DFT results

An O atom (bonded to 1 Ga and 2 Zn; 3.72 Å from the defect) at interstitial H (charge -1; as a hydroxyl; nearest metals Zn at 2.4 Å, Ga at 2.5 Å, Ga at 2.7 Å, Zn at 2.9 Å and Zn at 2.9 Å) in amorphous InGaZnO4 was studied in LAK on r²SCAN geometries (remark: such values missed their lab check; a learned potential made the glass; it may ionize in a larger cell; metals trap two of the electrons, and in HSE06 such forms are almost never as stable as charge +1), where its ¹⁷O C_Q equals 4.54 MHz.